Calculated properties

Calculations on monoclinic RuNiSi2 (P21) with MACE-MPA-0 (machine-learned potential) yield a formation energy of -0.6 eV per atom.
Experiment gives ZrBr4 (Pa-3) a formation enthalpy of -760.7 kJ/mol (single crystal, 298.15 K, solution calorimetry). With PBE+D3(BJ), we obtain for ZrBr4 (P2/c) a formation energy of -1.6 eV per atom.
Calculations on hexagonal HfWN2 (P-6m2) with DFT (LDA) yield a formation energy of -1.3 eV per atom.
Calculations on Sn3SSe5 (R3) with PBE+D3(BJ) yield a formation energy of -0.4 eV per atom.
With PET-OMAD-S (machine-learned potential), we obtain for monoclinic VNbC2 (C2/m) a formation energy of -0.5 eV per atom.
Calculations on rhombohedral PbSnO3 (R3c) with PBE+D3 yield a formation energy of -1.5 eV per atom.
With PET-OMAD-S (machine-learned potential), we obtain for cubic SrLi3 (Fm-3m) a formation energy of 0.1 eV per atom.
Calculations on monoclinic ScGaInN3 (Pm) with RPBE (remark: doubtful: it includes the strain energy of another functional's geometry) yield a formation energy of -0.3 eV per atom.
Calculations on tetragonal W14TaMo (I-42m) with DFT-PBEsol yield a formation energy of 0.1 eV per atom.
Calculations on orthorhombic ordered W0.5Mo0.5SeTe (Pmn21) with DFT (LDA) (remark: doubtful: it includes the strain energy of another functional's geometry) yield a formation energy of -0.4 eV per atom.
With DFT-r2SCAN, we obtain for monoclinic VSnS4 (P2/m) (remark: doubtful: it includes the strain energy of another functional's geometry) a formation energy of -0.7 eV per atom.
Calculations on orthorhombic ordered Ge0.7Si0.3 (Imm2) with DFT-PBEsol yield a formation energy of 0.0 eV per atom.